DFT results

crystal & case & functional & remark & result \\
\hline
Ni(iPr-DAD)2/SiH2Cl2 thermal ALD of NiSi2 on Si-terminated NiSi2(111) & doses: 10 Pa for 2 s then 100 Pa for 10 s, with 5 s purges, iPr-dad: 1,4-diisopropyl-1,4-diazabutadiene & a mean-field microkinetic model on r2SCAN+rVV10//rev-vdW-DF2 (worse than guessing on published processes) & this model missed its lab check; growth from the precursor alone may be false; the model has no sink for the precursor's carbon, so any that stays limits growth; some by-products' volatility is assumed; saturation is unsure, as dense layers rebuild the surface; self-limited growth, with solid C favoured & net per-cycle Ni growth at 400 °C 0.18 atoms/nm²; net per-cycle Si growth at 400 °C 0.35 atoms/nm² \\
thermal ALD of Ni2Si on the Ni-terminated (100) face of δ-Ni2Si (b axis shortest, c axis longest) with NiCl2 in the first half-cycle and SiH3Cl in the second & doses: 10 Pa for 2 s then 100 Pa for 10 s, with 5 s purges & a mean-field microkinetic model on optB88-vdW//rev-vdW-DF2 (worse than guessing on published processes) & this model missed its lab check; growth from the precursor alone may be false; some by-products' volatility is assumed; saturation is unsure, as dense layers rebuild the surface; unlimited, CVD-like growth from an endless supply of gas, off the film's composition, with solid NiCl2 favoured; the amount may depend on the film's assumed reach & net per-cycle Ni growth at 200 °C 32 atoms/nm²; net per-cycle Si growth at 200 °C 65 atoms/nm²; net per-cycle Ni growth at 300 °C 50 atoms/nm²; net per-cycle Si growth at 300 °C 100 atoms/nm² \\
NiSi growth by thermal ALD (Ni(C5H5)(NO) → SiH3Cl) on NiSi(111) with Ni/Si termination & doses: 10 Pa for 2 s then 100 Pa for 10 s, with 5 s purges & a mean-field microkinetic model on r2SCAN+rVV10//rev-vdW-DF2 (worse than guessing on published processes) & this model missed its lab check; the model has no sink for the precursor's carbon, so any that stays limits growth; some by-products' volatility is assumed; saturation is unsure, as dense layers rebuild the surface; no growth of NiSi, with solid C favoured; that may be false, as this functional puts deposition too far uphill; not yet steady & net per-cycle Ni growth at 200 °C 0.00 atoms/nm²; net per-cycle Si growth at 200 °C 0.00 atoms/nm²; net per-cycle Ni growth at 300 °C 0.011 atoms/nm²; net per-cycle Si growth at 300 °C 0.0060 atoms/nm²; net per-cycle Ni growth at 400 °C 0.00 atoms/nm²; net per-cycle Si growth at 400 °C 0.054 atoms/nm² \\